The reaction O-H* + Hf(NMe2)4 → O-Hf(NMe2)3* + HNMe2 (Hf(NMe2)4 = tetrakis(dimethylamido)hafnium) at a full inhibitor layer of pivalic acid (bound by tBuCOOH + OH* → C5H9O2* + H2O; 2.8 per nm²) on amorphous SiO2 with 4.1 OH per nm² (1.45 nm² cell, gas at 10 Pa) was studied in transition-state theory on rev-vdW-DF2//r2SCAN+rVV10 (remark: not checked against measurements; an unconfirmed saddle; one patch of a glass that a learned potential made; the slab has a lower form; with estimated vibrations), where its log10(r_net / s⁻¹) per site at 150 °C, competing reactions neglected equals -9.4, its log10(r_net / s⁻¹) per site at 250 °C, competing reactions neglected equals -9.0 and its log10(r_net / s⁻¹) per site at 350 °C, competing reactions neglected equals -8.8.

The reaction Ru(EtCp)(NC4H4) → Ru(EtCp)* + NC4H4* (Ru(EtCp)(NC4H4) = (ethylcyclopentadienyl)(pyrrolyl)ruthenium) at a full inhibitor layer of butanethiol (bound by BuSH → C4H9S* + ½ H2; 5.7 per nm²) on bare ruthenium(0001) (1.57 nm² supercell, gas pressure 10 Pa) was studied in transition-state theory on optB88-vdW//r2SCAN+rVV10 (remark: not checked against measurements; from a constrained structure, not a true saddle; the final products' energy is unknown; the inhibitors move aside, over an unknown barrier; with estimated vibrations), where its log10(r_net / s⁻¹) per site at 150 °C, competing reactions neglected equals -66.3, its log10(r_net / s⁻¹) per site at 250 °C, competing reactions neglected equals -53.9 and its log10(r_net / s⁻¹) per site at 350 °C, competing reactions neglected equals -45.4.

Within transition-state theory on rev-vdW-DF2//r2SCAN+rVV10, the reaction BuCCH → C6H10* (in which the surface's Si-N bond parts; BuCCH = 1-hexyne) on amorphous Si3N4 with 4.3×10¹⁴ cm⁻² NH2 and 4.3×10¹⁴ cm⁻² NH (1.16 nm² supercell, gas pressure 10 Pa) (remark: this method missed its lab check on sticking probabilities; its edge-sharing tetrahedra may be unusually reactive; one patch of a glass that a learned potential made; the slab has a lower form; with estimated vibrations) is found to have a log10(r_net / s⁻¹) per site at 150 °C, competing reactions neglected of -19.3, a log10(r_net / s⁻¹) per site at 250 °C, competing reactions neglected of -15.8, a log10(r_net / s⁻¹) per site at 350 °C, competing reactions neglected of -13.4 and a log10(r_net / s⁻¹) per site at 450 °C, competing reactions neglected of -11.6.

Within transition-state theory on ωB97M-V//r2SCAN+rVV10, the reaction O-[C8H11O2Si]* + Hf(NMe2)4 → O-Hf(NMe2)3* + [C8H11O2Si]NMe2* (Hf(NMe2)4 = tetrakis(dimethylamido)hafnium) at a full inhibitor layer of trimethoxy(phenyl)silane (bound by SiPh(OMe)3 + H* → SiC8H11O2* + CH4O; 2.5 per nm²), less one molecule per cell, on a-HfO2 (6.7 OH/nm²) (1.19 nm² supercell, gas pressure 10 Pa) (remark: not checked against measurements; an unconfirmed saddle; one patch of a glass that a learned potential made; the product can fall back, so it assumes a further step that takes 1 s; the reference layer relaxed to a lower form; with estimated vibrations) is found to have a log10(r_net / s⁻¹) per site at 150 °C, competing reactions neglected of -19.9, a log10(r_net / s⁻¹) per site at 250 °C, competing reactions neglected of -20.1 and a log10(r_net / s⁻¹) per site at 350 °C, competing reactions neglected of -20.2.

Within transition-state theory on optB88-vdW//r2SCAN+rVV10, the reaction OH* + BuCCH → C6H9* + H2O (BuCCH = 1-hexyne) on a-Al2O3 (7.2 OH/nm²) (1.11 nm² supercell, gas pressure 10 Pa) (remark: r2SCAN+rVV10 missed its lab check on sticking probabilities; includes a surface proton's move; one patch of a glass that a learned potential made; the slab has a lower form) is found to have a log10(r_net / s⁻¹) per site at 150 °C, competing reactions neglected of -13.2, a log10(r_net / s⁻¹) per site at 250 °C, competing reactions neglected of -10.3, a log10(r_net / s⁻¹) per site at 350 °C, competing reactions neglected of -8.3 and a log10(r_net / s⁻¹) per site at 450 °C, competing reactions neglected of -6.9.